Simulation summary

Crystal, System, Method, Remark, Si 2p XPS peak shift towards higher binding energy from the average position inside the elemental silicon [eV], Initial-state Si 2p core-level shift with respect to the average line position in the Si interior [eV], Si 2p final-state shift vs. the mean BE inside the Si layer [eV]
compressively strained SiO₂/Si(001) (1.5% biaxial), Si atom (bonded to 2 O at 1.65 Å and 2 Si at 2.31 to 2.37 Å; 0.7 Å into the amorphous SiO2 from the interface) in a stack, PBEsol ΔSCF on HSE06 geometries, atoms' shifts narrowly missed their lab check; one small model of the interface; the frozen core made Si's shifts 12% too large in test molecules; includes this model's interface dipole, 1.71, 0.98, 0.73